Calculated properties

Crystal & Symmetry & Functional & Result \\
\hline
Nd$_{2}$WO$_{6}$ (neodymium oxytungstate) & P2$_{1}$2$_{1}$2$_{1}$ & r2SCAN meta-GGA & strongest Raman line 818 cm-1; strongest Raman line percent of area 23; strongest Raman line efficiency 240 ×10⁻⁹ per cm per sr; total Raman efficiency 1000 ×10⁻⁹ per cm per sr; mean electronic permittivity 4.36 \\
Sr$_{5}$Cu$_{2}$O$_{8}$ & I4/mmm & r2SCAN meta-GGA & vibrational free energy (50 K) 53 meV/atom; vibrational free energy (100 K) 51 meV/atom; vibrational free energy (200 K) 39 meV/atom; vibrational free energy (298 K) 19 meV/atom; vibrational free energy (600 K) -82 meV/atom; vibrational free energy (1000 K) -273 meV/atom \\